Computed values

ordered Cd0.2Hg0.4Zn0.4Se (R3m) by vdW-DF3-opt2 -> volume 27 Å³ per atom
Ba3Sr3Se2Te4 (C2) by PBEsol -> hole mass (harmonic mean over directions) 0.377 m_e, shear modulus (Hill average) 20.94 GPa, Young's modulus (Hill average) 52.61 GPa, highest zone-centre vibration of the computed cell 141.8 cm⁻¹, energy of mixing from Sr3SeTe2 and Ba3SeTe2 in the Immm structure 12.40 meV/atom, Poisson's ratio (Hill average) 0.256
ordered In0.5Ga0.5As0.5Sb0.5 (Pmm2), -1.5% uniaxial strain along [100] by MACE-MPA-0+D3(BJ) (machine-learned potential) -> volume 28 Å³ per atom
AlPS2Se2 (C2) by PBEsol -> mean electron mass 0.61 electron masses
BaAgAu2Ga (I-4m2) by HSE06 -> theoretical band gap 0.0 eV
Sc4IrAu (P4/mmm), on the lattice of Ti4IrAu by PBEsol+SOC (remark: doubtful) -> theoretical band gap 0.0 eV
Sc2AuAg (P4/mmm) by PBEsol -> volume 19 Å³ per atom
Hf2AlSi2 (Immm) by MS-PBEl -> volume 17 Å³ per atom